First-principles data

- SnMnAg<sub>2</sub>S<sub>4</sub> (I-4): DFT-r2SCAN rms displacement at 298 K (Ag, c) 0.195 Å, rms displacement at 298 K (Ag, perpendicular to c) 0.185 Å, rms displacement at 298 K (Mn, c) 0.129 Å, rms displacement at 298 K (Mn, perpendicular to c) 0.137 Å, rms displacement at 298 K (Sn, c) 0.113 Å, rms displacement at 298 K (Sn, perpendicular to c) 0.114 Å
- CuBO<sub>4</sub>H<sub>4</sub>Cl (P4/n): DFT-r2SCAN rms displacement at 298 K (Cu, c) 0.140 Å, rms displacement at 298 K (Cu, perpendicular to c) 0.078 Å, rms displacement at 298 K (H, c) 0.188 Å, rms displacement at 298 K (H, perpendicular to c) 0.157 Å, rms displacement at 298 K (B, c) 0.123 Å, rms displacement at 298 K (B, perpendicular to c) 0.079 Å
- TbKS<sub>2</sub> (R-3m): r2SCAN+rVV10 rms displacement at 298 K (K, c) 0.107 Å, rms displacement at 298 K (K, perpendicular to c) 0.122 Å, rms displacement at 298 K (Tb, c) 0.094 Å, rms displacement at 298 K (Tb, perpendicular to c) 0.080 Å, rms displacement at 298 K (S, c) 0.092 Å, rms displacement at 298 K (S, perpendicular to c) 0.089 Å
- CsPO<sub>2</sub>N<sub>2</sub>H<sub>4</sub> (P4<sub>3</sub>2<sub>1</sub>2): DFT-r2SCAN rms displacement at 298 K (Cs, c) 0.160 Å, rms displacement at 298 K (Cs, perpendicular to c) 0.140 Å, rms displacement at 298 K (P, c) 0.124 Å, rms displacement at 298 K (P, perpendicular to c) 0.119 Å, rms displacement at 298 K (O, c) 0.162 Å, rms displacement at 298 K (O, perpendicular to c) 0.143 Å